Calculated properties

We ran HSE06 (relaxed in HSE06) on a single F-for-O substitution in amorphous-phase InGaZnO4 (original O-site coordination: 1 Ga + 3 Zn at 1.92, 1.94, 1.99 and 2.06 Å, respectively) (remark: a learned potential made the glass; not checked against measurements; one site in one model) and found that its Fermi level, counted upwards from the conduction band minimum, at which the ion takes two electrons and parts into a neutral O vacancy and a distant ion (charge +1) is 0.63 eV.
When Cl_O in amorphous In-Ga oxide (In:Ga = 3:1) (avg. over sites) is calculated with HSE06 hybrid DFT (remark: a learned potential made the glass; not checked against measurements; the sites that gave a value needn't be typical; some of the neutral vacancies are shallow in r2SCAN, and may ionise in a larger cell), the Fermi level, counted upwards from the conduction band minimum, at which the ion takes two electrons and parts into a neutral O vacancy and a distant ion (charge +1) is 0.92 eV.
We ran DD-PBE0 on one F atom replacing one O atom in amorphous In-Ga-Zn oxide (In:Ga:Zn atomic ratio 2:1:2) (threefold O site in the pristine host, with Ga at 1.90 Å and In at 2.04 and 2.11 Å) (remark: a learned potential made the glass; not checked against measurements; one site in one model) and found that its Fermi level, counted upwards from the conduction band minimum, at which the ion takes two electrons and parts into a neutral O vacancy and a distant ion (charge +1) is 0.16 eV.
We ran r2SCAN meta-GGA on one F atom replacing one O atom in amorphous In-Ga-Zn oxide (In:Ga:Zn atomic ratio 1:4:1) (O site whose first coordination shell was Zn, Zn, Ga and In at 1.96, 1.98, 2.02 and 2.17 Å, respectively) (remark: a learned potential made the glass; not checked against measurements; one site in one model) and found that its Fermi level, counted upwards from the conduction band minimum, at which the ion takes two electrons and parts into a neutral O vacancy and a distant ion (charge +1) is 0.52 eV.
We ran r2SCAN meta-GGA on one F atom replacing one O atom in amorphous In-Ga-Zn oxide (In:Ga:Zn atomic ratio 2:1:1) (at the oxygen site bound to gallium at 1.83 and 1.88 Å and to indium at 2.12 Å before defect formation) (remark: a learned potential made the glass; not checked against measurements; one site in one model) and found that its Fermi level, counted upwards from the conduction band minimum, at which the ion takes two electrons and parts into a neutral O vacancy and a distant ion (charge +1) is 0.84 eV.
When Cl_O in amorphous In-Ga oxide (In:Ga = 1:5) (at the oxygen site bound to gallium at 1.85 and 1.86 Å and to indium at 2.18 Å before defect formation) is calculated with DD-PBE0 (remark: a learned potential made the glass; not checked against measurements; one site in one model), the Fermi level, counted upwards from the conduction band minimum, at which the ion takes two electrons and parts into a neutral O vacancy and a distant ion (charge +1) is -0.22 eV.
We ran r2SCAN meta-GGA on F on O's site in amorphous In-Ga oxide (In:Ga = 1:1) (at an O site originally bonded to Ga at 1.98 Å, Ga at 2.04 Å, In at 2.16 Å, In at 2.54 Å) (remark: a learned potential made the glass; not checked against measurements; one site in one model) and found that its Fermi level, counted upwards from the conduction band minimum, at which the ion takes two electrons and parts into a neutral O vacancy and a distant ion (charge +1) is 1.01 eV.
When F_O in amorphous In-Ga oxide (In:Ga = 2:1) (at the oxygen site bound to gallium at 1.86 and 1.94 Å and to indium at 2.26 Å before defect formation) is calculated with HISS (remark: a learned potential made the glass; not checked against measurements; one site in one model), the Fermi level, counted upwards from the conduction band minimum, at which the ion takes two electrons and parts into a neutral O vacancy and a distant ion (charge +1) is 0.86 eV.
We ran HISS on Cl on O's site in amorphous Ga-Zn oxide (Ga:Zn = 5:1) (at an O site originally bonded to Ga at 1.84 Å, Ga at 1.92 Å, Ga at 1.96 Å) (remark: a learned potential made the glass; not checked against measurements; one site in one model) and found that its Fermi level, counted upwards from the conduction band minimum, at which the ion takes two electrons and parts into a neutral O vacancy and a distant ion (charge +1) is -0.22 eV.
We ran r2SCAN meta-GGA on Cl on O's site in amorphous In-Zn oxide (In:Zn = 1:1) (at an O site originally bonded to In at 2.10 Å, In at 2.14 Å, In at 2.17 Å, In at 2.18 Å) (remark: a learned potential made the glass; not checked against measurements; one site in one model) and found that its Fermi level, counted upwards from the conduction band minimum, at which the ion takes two electrons and parts into a neutral O vacancy and a distant ion (charge +1) is 0.68 eV.
When one Cl atom replacing one O atom in amorphous In-Ga-Zn oxide (In:Ga:Zn atomic ratio 1:1:2) (O site originally coordinated by Ga (1.90 Å), two Zn (2.08 and 2.25 Å) and In (2.09 Å)) is calculated with HSE06 (relaxed in HSE06) (remark: a learned potential made the glass; not checked against measurements; one site in one model; a lower form exists; includes a lasting rearrangement of the glass), the Fermi level, counted upwards from the conduction band minimum, at which the ion takes two electrons and parts into a neutral O vacancy and a distant ion (charge +1) is -0.05 eV.
When F_O in amorphous Ga-Zn oxide (Ga:Zn = 2:1) (at the oxygen site bound to gallium at 1.80 and 1.84 Å and to zinc at 2.13 Å before defect formation) is calculated with DD-PBE0 (remark: a learned potential made the glass; not checked against measurements; one site in one model), the Fermi level, counted upwards from the conduction band minimum, at which the ion takes two electrons and parts into a neutral O vacancy and a distant ion (charge +1) is -0.65 eV.
We ran r2SCAN meta-GGA on Cl_O in amorphous In-Zn oxide (In:Zn = 2:1) (O site with Zn, In, Zn neighbours at 1.87, 2.04, 2.05 Å in the undoped host) (remark: a learned potential made the glass; not checked against measurements; one site in one model; includes a lasting rearrangement of the glass) and found that its Fermi level, counted upwards from the conduction band minimum, at which the ion takes two electrons and parts into a neutral O vacancy and a distant ion (charge +1) is 1.34 eV.
When F on O's site in amorphous Ga-Zn oxide (Ga:Zn = 1:2) (at an O site originally bonded to Zn at 1.90 Å, Zn at 1.92 Å, Zn at 1.95 Å, Zn at 2.04 Å) is calculated with HSE06 (relaxed in HSE06) (remark: a learned potential made the glass; not checked against measurements; one site in one model), the Fermi level, counted upwards from the conduction band minimum, at which the ion takes two electrons and parts into a neutral O vacancy and a distant ion (charge +1) is 0.12 eV.